glassy Zr₃₃.₃₃O₆₆.₆₇, carbon-on-zirconium substitution | DFT-HSE06 (remark: this method missed its lab check; a learned potential made the glass; only 3 of 6 sites gave a value) | standard deviation of the vertical -1 → 0 trap level above the valence band edge, taken over sites: 0.24 eV
glassy 55HfO₂·32ZrO₂·13SiO₂ | r2SCAN with HSE06's shift (remark: a learned potential made the glass) | computed Tauc optical gap: 5.359 eV | RI at 633 nm: 2.065
glassy 29.9Al₂O₃·29.9PbO·20.8GeO₂·19.5ZrO₂ | DFT-r2SCAN (remark: a learned potential made the glass) | static relative permittivity εr: 13.684
glassy 61.3Al₂O₃·38.7HfO₂ | r2SCAN+rVV10 (remark: a learned potential made the glass; this method failed its lab check; its conductivities tend to be low) | Allen–Feldman thermal conductivity κAF at T = 600 K: 1.35 W/(m·K)
glassy 78GeO₂·22PbO | r2SCAN+rVV10 (remark: a learned potential made the glass; this method failed its lab check; its conductivities tend to be low) | Allen–Feldman thermal conductivity κAF at T = 600 K: 0.506 W/(m·K)
amorphous Ga35Zr25In23Zn17 oxide | DFT-r2SCAN (remark: a learned potential made the glass) | static relative permittivity εr: 18.183
glassy 53SiO₂·47CaO | r2SCAN with HSE06's shift (remark: a learned potential made the glass) | computed Tauc optical gap: 6.402 eV | RI at 633 nm: 1.632
glassy Ga₄₀O₆₀, electrons trapped by the film itself, average over sites | DFT-HSE06 (remark: this method failed its lab check; a learned potential made the glass; only 1 of 6 sites gave a value) | effective on-site correlation energy U at charge -1: -1.99 eV
amorphous As27Te29S27Se17 | r2SCAN+rVV10 (remark: a learned potential made the glass) | harmonic cV at 500 K: 0.307 J/g·K | harmonic cV at 600 K: 0.309 J/g·K
glassy 78Al₂O₃·22La₂O₃ | r2SCAN+rVV10 (remark: a learned potential made the glass; this method failed its lab check; its conductivities tend to be low) | Allen–Feldman thermal conductivity κAF at T = 100 K: 0.434 W/(m·K) | Allen–Feldman thermal conductivity κAF at T = 150 K: 0.651 W/(m·K) | Allen–Feldman thermal conductivity κAF at T = 200 K: 0.814 W/(m·K) | Allen–Feldman thermal conductivity κAF at T = 250 K: 0.934 W/(m·K) | Allen–Feldman thermal conductivity κAF at T = 400 K: 1.13 W/(m·K) | Allen–Feldman thermal conductivity κAF at T = 500 K: 1.20 W/(m·K)
glassy Y₄₀O₆₀, tantalum-on-yttrium substitution, average over sites, Fermi level at the valence band maximum, μ_Ta from bcc Ta and μ_Y from hcp Y | DFT-r2SCAN (remark: the same calculation in HSE06 failed its lab check; a learned potential made the glass) | defect formation energy (q = +2): -2.51 eV | defect formation energy (q = +1): 0.96 eV | defect formation energy (q = 0): 4.36 eV | defect formation energy (q = -1): 8.24 eV
glassy 65.3Al₂O₃·34.7ZrO₂ | r2SCAN+rVV10 (remark: a learned potential made the glass; this method failed its lab check; its conductivities tend to be low) | Allen–Feldman thermal conductivity κAF at T = 100 K: 0.512 W/(m·K) | Allen–Feldman thermal conductivity κAF at T = 150 K: 0.801 W/(m·K) | Allen–Feldman thermal conductivity κAF at T = 200 K: 1.03 W/(m·K) | Allen–Feldman thermal conductivity κAF at T = 250 K: 1.19 W/(m·K) | Allen–Feldman thermal conductivity κAF at T = 400 K: 1.47 W/(m·K) | Allen–Feldman thermal conductivity κAF at T = 500 K: 1.56 W/(m·K)
glassy W₅₂Hf₈B₄₀ | DFT-r2SCAN (remark: a learned potential made the glass) | specific mass: 15.1 g cm⁻³
glassy Ge₂₈Te₄₈Se₂₄ | r2SCAN+rVV10 (remark: a learned potential made the glass; its conductivities tend to be high) | Cahill–Pohl κ_min at room temperature: 0.25 W/(m·K) | high-temperature minimum thermal conductivity (Cahill model): 0.25 W/(m·K) | longitudinal sound velocity: 2.25 km/s | transverse sound velocity vt: 1.21 km/s
glassy 60.3HfO₂·19.9Al₂O₃·8.3La₂O₃·11.5SiO₂ | r2SCAN with HSE06's shift (remark: a learned potential made the glass) | computed Tauc optical gap: 5.698 eV | RI at 633 nm: 1.930
glassy Si₀.₆₅La₀.₃Al₀.₀₅O₁.₃₅N₀.₃₁₇ | r2SCAN+rVV10 (remark: a learned potential made the glass; this method failed its lab check; its conductivities tend to be low) | Allen–Feldman thermal conductivity κAF at T = 600 K: 0.872 W/(m·K)